Computed values

monoclinic Pt$_{2}$Mg$_{2}$Ge (C2/c, monoclinic) / DFT-r2SCAN (remark: metallic, and in good metals electrons carry most of the heat) / bulk modulus divided by modulus of rigidity: 2.73 / longitudinal wave velocity: 3.86 km s⁻¹ / transverse acoustic velocity: 1.92 km s⁻¹ / v$_{m}$: 2.15 km s⁻¹ / Debye temp.: 247 K / κ$_{ph}$,min: 0.64 W/m·K
KEuIrH6 (F-43m, no. 216) / DFT-r2SCAN / bulk modulus divided by modulus of rigidity: 1.82 / longitudinal wave velocity: 3.43 km s⁻¹ / transverse acoustic velocity: 1.93 km s⁻¹ / v$_{m}$: 2.15 km s⁻¹ / Debye temp.: 275 K / κ$_{ph}$,min: 0.75 W/m·K
hexagonal In$_{2}$S$_{3}$ (P6$_{1}$, hexagonal) / r2SCAN+rVV10 / bulk modulus divided by modulus of rigidity: 2.03 / longitudinal wave velocity: 3.35 km s⁻¹ / transverse acoustic velocity: 1.82 km s⁻¹ / v$_{m}$: 2.03 km s⁻¹ / Debye temp.: 205 K / κ$_{ph}$,min: 0.45 W/m·K
tetragonal In$_{5}$ScSr$_{4}$ (P4/mmm, tetragonal) / DFT-r2SCAN (remark: metallic, and in good metals electrons carry most of the heat) / bulk modulus divided by modulus of rigidity: 1.76 / longitudinal wave velocity: 3.50 km s⁻¹ / transverse acoustic velocity: 1.99 km s⁻¹ / v$_{m}$: 2.21 km s⁻¹ / Debye temp.: 210 K / κ$_{ph}$,min: 0.42 W/m·K